Q: What does PET-OMat-S+D3(BJ) (machine-learned potential) give for iodine substituting for tellurium (site 1 of 3) in ordered MoSe1.25Te0.75 [No. 1] (1 in 6)?
A: The substitution energy E_sub is 0.35 eV.

Q: What does PET-OMat-S (machine-learned potential) give for Au substituting for Pt in BaPtCu [P-6m2] (1 in 8)?
A: The substitution energy E_sub is 0.05 eV.

Task: estimate the DFT-r2SCAN result for V substituting for Ge in Ag2In2GeSe6 [Cc] (1 in 4).
Answer: substitution energy E_sub -0.83 eV

Task: estimate the DFT-PBEsol result for boron substituting for gallium (next to 4 Sb) in ordered In0.25Ga0.75P0.5Sb0.5 [No. 115] (1 in 12).
Answer: substitution energy E_sub 1.33 eV